Calculated properties

Within SCAN+rVV10, GeSe2 (space group I-42d) is found to have a calculated widest gap near the Fermi level of 1.935 eV and a calculated gap between filled and empty levels of 1.935 eV. Measurements on GeSe2 (amorphous, glass) find an optical gap of 2.24 eV (approximate).